Simulation summary

At the GGA-PBEsol level, a stepped V(110) surface with a single Ru adatom at a close-packed step shows a distance to the nearest V atom (at the step's foot) of 2.23 Å, a Bader charge (at the step's foot) of -1.05 e and a magnitude of its Hirshfeld spin moment (at the step's foot) of 0.00 μB.